Calculated properties

compound, space group, system, functional, remark, result
CrNiF6, "R-3, rhombohedral", -, LDA+U, -, magnetization M 0.0 μ_B/atom
La2Ni4AlSi3, "P-4m2, tetragonal", -, r2SCAN meta-GGA, -, volume 16 Å³/atom
Lu2ScCuO6, "P-1, triclinic", -, MVS, -, calculated lowest direct bandgap 0.776 eV
Ti5In, "Cmmm, orthorhombic", "uniaxially strained by +1.5% along [010], zero transverse strain", r2SCAN meta-GGA, -, mean nearest-neighbour distance 2.880 Å; shortest bond length from In to its first coordination sphere 2.921 Å; longest In–neighbour distance in the first coordination sphere 3.019 Å
In4SiGeS10, P1, -, MS0, doubtful: it includes the strain energy of another functional's geometry, formation energy from the elements -0.5 eV per atom
CaMnCl5, "C2/c, monoclinic", -, HSE06 hybrid DFT, -, largest on-site spin moment 3.848 μ_B
CaAuAs, "P-6m2, hexagonal", -, PET-OMAD-S (machine-learned potential), without LO-TO splitting, highest-frequency Γ mode without LO–TO splitting 195 cm-1
ordered Mg0.25Cd0.75S0.75Se0.25, "Pmmm, orthorhombic", -0.75% (100) biaxial strain, HSE06 hybrid DFT, -, longest S–neighbour distance in the first coordination sphere 2.769 Å; ε_zz (z normal to the (100) plane) 0.606 %
Mg4NiSTe4, I-4, -, r2SCAN meta-GGA, -, theoretical density 3.924 g/cm3; mean nearest-neighbour distance 2.515 Å; lattice parameter a 9.828 Å; length of lattice vector c 6.120 Å; average Ni-site bond length (4 nearest neighbors) 2.562 Å
CaLaAuSSe2, Cmcm, at 2 GPa, WC, -, calculated band gap 1.2 eV
Mo16AgAu, "C2/m, monoclinic", -1.6% strain applied along the [100] axis, EAM (force field), -, volume 16 Å³/atom
Cr2NiAu, "P4/mmm, tetragonal", +2.4% strain applied along the [110] axis, HSE06 hybrid DFT, doubtful, volume 15 Å³/atom
Al3BAs3Sb, "Amm2, orthorhombic", -, r2SCAN meta-GGA, -, theoretical density 4.157 g/cm3; mean nearest-neighbour distance 2.306 Å; lattice parameter a 3.937 Å; b lattice parameter 7.895 Å; length of lattice vector c 11.27 Å; As-site bond distance averaged over the first neighbor shell 2.322 Å
Mg2BeCd3Se6, "P3m1, trigonal", -, DFT (PBEsol), -, volume 26 Å³/atom
NaH2I, "P21/m, monoclinic", -, rev-vdW-DF2, without LO-TO splitting, highest-frequency Γ mode without LO–TO splitting 4308 cm-1
BiTaO4, Cmc21, -, WC, doubtful: it includes the strain energy of another functional's geometry, formation energy from the elements -2.3 eV per atom